FePt intermetallic, (110) slab, about 8 Å thick by DFT-PBEsol → net moment 1.71 μB per atom
(0001)-oriented hexagonal GdCl3 surface, 8.1 Å film by DFT-HSE06 → computed band gap 6.35 eV
copper indium aluminum oxide Cu2InAlO4 in P-3m1, no. 164 by PBE+D3(BJ) → mean electron mass 0.50 electron masses
Hf in Cmcm, no. 63, point defect Zr_Hf, under +0.75% of biaxial strain in the (10-10) plane, 3.12% Zr by DFT-PBEsol → density of states within about 0.4 eV of the Fermi level 0.907 states/eV per atom